Calculated properties

* adsorbate-free Co(0001) surface, ordered monolayer of the thiol C11H22S (R-SH → RS* + ½ H2, R = undec-10-enyl): BEEF-vdW on rev-vdW-DF2 geometries (remark: not checked against measurements; a small difference, which magnifies errors) incremental reaction energy per added molecule (3.81 → 4.76 nm⁻², negative if exothermic) -1.6 eV, incremental reaction energy per added molecule (4.76 → 5.44 nm⁻², negative if exothermic) -2.0 eV
* adsorbate-free Cu(100) surface, ordered monolayer of the amine C6H7N (R-NH2 → RNH2*, R = phenyl): BEEF-vdW on rev-vdW-DF2 geometries (remark: not checked against measurements; a small difference, which magnifies errors; at one density or more, not every molecule is bonded to the surface) incremental reaction energy per added molecule (3.94 → 4.51 nm⁻², negative if exothermic) -0.1 eV, incremental reaction energy per added molecule (4.51 → 5.26 nm⁻², negative if exothermic) -0.7 eV
* bare MgO(100) surface, ordered monolayer of the phosphonic acid C8H19O3P (R-PO(OH)2 → RPO3H* + H*, R = octyl, H* on a surface anion): optB88-vdW on rev-vdW-DF2 geometries (remark: not checked against measurements; a small difference, which magnifies errors) incremental reaction energy per added molecule (3.25 → 3.79 nm⁻², negative if exothermic) -3.1 eV
* bare Rh(111), ordered monolayer of the carboxylic acid C11H5F17O2 (R-COOH → RCOO* + ½ H2, R = 1H,1H,2H,2H-perfluorodecyl): rev-vdW-DF2 (remark: not checked against measurements; a small difference, which magnifies errors) incremental reaction energy per added molecule (2.30 → 2.68 nm⁻², negative if exothermic) -2.8 eV, incremental reaction energy per added molecule (2.68 → 3.22 nm⁻², negative if exothermic) -0.9 eV
* adsorbate-free Pt(111) surface, ordered monolayer of the sulfonic acid C18H38O3S (R-SO3H → RSO3* + ½ H2, R = octadecyl): optB88-vdW on rev-vdW-DF2 geometries (remark: not checked against measurements; a small difference, which magnifies errors; at one density or more, includes a rearrangement of the surface) incremental reaction energy per added molecule (3.75 → 4.28 nm⁻², negative if exothermic) -3.6 eV, incremental reaction energy per added molecule (4.28 → 5.00 nm⁻², negative if exothermic) -1.5 eV
* bare TiN(100) surface, ordered monolayer of the phosphonic acid C11H23O3P (R-PO(OH)2 → RPO3H* + ½ H2, R = undec-10-enyl): rev-vdW-DF2 (remark: not checked against measurements; a small difference, which magnifies errors) incremental reaction energy per added molecule (3.20 → 3.74 nm⁻², negative if exothermic) -4.5 eV, incremental reaction energy per added molecule (3.74 → 4.48 nm⁻², negative if exothermic) -3.4 eV
* bare WC(0001), ending in W, ordered monolayer of the phosphonic acid C8H19O3P (R-PO(OH)2 → RPO3H* + ½ H2, R = octyl): optB88-vdW on rev-vdW-DF2 geometries (remark: not checked against measurements; a small difference, which magnifies errors) incremental reaction energy per added molecule (3.42 → 3.90 nm⁻², negative if exothermic) -4.5 eV, incremental reaction energy per added molecule (3.90 → 4.55 nm⁻², negative if exothermic) -5.3 eV
* adsorbate-free Au(111) surface, ordered monolayer of the amine C10H6F17N (R-NH2 → RNH2*, R = 1H,1H,2H,2H-perfluorodecyl): rev-vdW-DF2 (remark: not checked against measurements; without the herringbone reconstruction; a small difference, which magnifies errors) incremental reaction energy per added molecule (2.29 → 2.75 nm⁻², negative if exothermic) -1.0 eV, incremental reaction energy per added molecule (2.75 → 3.43 nm⁻², negative if exothermic) -1.1 eV
* clean monoclinic WO₃(001), ordered monolayer of the carboxylic acid C12H22O2 (R-COOH → RCOO* + H*, R = undec-10-enyl, H* on a surface anion): optB88-vdW on rev-vdW-DF2 geometries (remark: not checked against measurements; a small difference, which magnifies errors; at one density or more, protons moved, so the layer isn't quite the equation's product) incremental reaction energy per added molecule (1.84 → 3.69 nm⁻², negative if exothermic) -2.7 eV
* clean hexagonal La₂O₃(0001) slab, ordered monolayer of the thiol C6H6S (R-SH → RS* + H*, R = phenyl, H* on a surface anion): r2SCAN+rVV10 on rev-vdW-DF2 geometries (remark: not checked against measurements; a small difference, which magnifies errors; at one density or more, includes a rearrangement of the surface) incremental reaction energy per added molecule (2.99 → 3.74 nm⁻², negative if exothermic) -2.6 eV, incremental reaction energy per added molecule (3.74 → 4.99 nm⁻², negative if exothermic) -0.3 eV
* clean anatase TiO₂(101) surface, ordered monolayer of the carboxylic acid C7HF5O2 (R-COOH → RCOO* + H*, R = pentafluorophenyl, H* on a surface anion): rev-vdW-DF2 (remark: not checked against measurements; a small difference, which magnifies errors) incremental reaction energy per added molecule (2.07 → 2.58 nm⁻², negative if exothermic) -2.1 eV, incremental reaction energy per added molecule (2.58 → 3.45 nm⁻², negative if exothermic) -1.7 eV
* pristine (110) surface of rutile SnO₂, ordered monolayer of the phosphonic acid C11H26NO3P (R-PO(OH)2 → RPO3H* + H*, R = 11-aminoundecyl, H* on a surface anion): BEEF-vdW on rev-vdW-DF2 geometries (remark: not checked against measurements; sensitive to the slab's thickness; a small difference, which magnifies errors; at one density or more, a proton has passed between the heads, so the equation gives their average form; at one density or more, protons moved, so the layer isn't quite the equation's product) incremental reaction energy per added molecule (2.33 → 3.11 nm⁻², negative if exothermic) -2.3 eV